Crystal, Space group, Functional, Result
SnPd4B, #36, DFT-r2SCAN, real part of the dielectric function at 633 nm -5.4; imaginary part of the dielectric function at 633 nm 15
2H-copper indium oxide, #194, DFT-HSE06, calculated lowest direct bandgap 2.63 eV; calculated Eg^SOC 1.67 eV
TaCrPt6, P4/mmm, DFT-r2SCAN, imaginary part of the interband dielectric function at 3 eV 26; imaginary part of the interband dielectric function at 5 eV 8.1
AuFrO2, #63, r²SCAN+rVV10, energy spacing of the two uppermost valence bands 0.00 eV